First-principles data

formula; space group; functional; volume [Å³ per atom]
Fe7Rh2Ga; No. 123; DFT (r2SCAN); 12
Ca4SnO2; No. 62; DFT (r2SCAN); 23
Ba3AgRu2O9; No. 194; DFT (r2SCAN); 15
RbTa3Mo6Si18N36; No. 187; DFT (r2SCAN); 13
Tl2Mg7Hg7Cd16S32; No. 111; HSEsol; 25
hexagonal Sb2Te; -; r2SCAN+D4; 31
ordered Ge0.2Si0.8; No. 88; DFT (r2SCAN); 21
CsAlAs2Se5; No. 1; DFT (r2SCAN); 32